[r²SCAN on HSE06 geometries] Si, point defect C_i, charge +1, spin 1/2, about C2v symmetry, nucleus: Si with 4 Si at 2.29 to 2.36 Å, 3.39 Å from the atom with the most spin, mean of 2 alike (remark: the isotropic part lacks core polarization): isotropic part of the ²⁹Si hyperfine tensor = -38.4 MHz, axial component b of the ²⁹Si hyperfine tensor (A∥ = a + 2b) = -5.63 MHz